Simulation summary

At the r²SCAN+rVV10 level, a gain peak (mostly the O-C stretch of CH3 bonded to O; the lower in wavenumber of 2 such) in the infrared difference spectrum (after less before, reacting groups only, field normal to the surface, 20 cm-1 line width) of the step O-H* + Si(nPr)(OMe)3 → O-Si(OMe)3* + C3H8 on a-SiO<sub>2</sub> with 4.1 surface OH sites per nm² (1.5 nm² cell) (remark: such values missed their lab check in r2SCAN+rVV10; one small patch, and a learned potential made the glass; the product may have lower forms) shows a ν̃_harm of 1066 cm^-1.